{"compound": "Fe2CuSe4", "space_group": "C2/m", "method": "r²SCAN+rVV10", "N(E) within ~0.2 eV of E_F [states/eV per atom]": 0.606, "spin polarization near the Fermi level [%]": 22.58, "maximum local spin moment [μB]": 2.943}
{"compound": "Co5Au", "space_group": "Cmmm", "method": "DFT-r2SCAN", "N(E) within ~0.2 eV of E_F [states/eV per atom]": 0.698, "spin polarization near the Fermi level [%]": -66.16, "maximum local spin moment [μB]": 1.952}